formula	space group	case	method	remark	net magnetic moment μ [Bohr magnetons per atom]
MoBiO4	#30	(010) surface, film thickness 5.4 Å	GGA-PBEsol	-	0.0
U3Pd2PtIn3	#174	-	HSE	-	0.8
ScMnGe	#139	(001) surface, film thickness 13.4 Å	PBEsol+SOC	-	0.5
MnRhCoGa	F-43m	(110) surface, 8.2 Å film	GGA-PBEsol	-	1.1
FePtNi	-	(100)-oriented slab, thickness ≈ 8 Å, indices referred to the ordered cell	HSE	-	1.5
MnAuZn2	#119	(100) surface, film thickness 8.0 Å	GGA-PBEsol	-	1.0
MnBiS2Br	#12	-	GGA-PBEsol	not the ground state	1.0
HfNbTi2O8	Cmmm	(100) surface, 9.9 Å film	HISS	-	0.1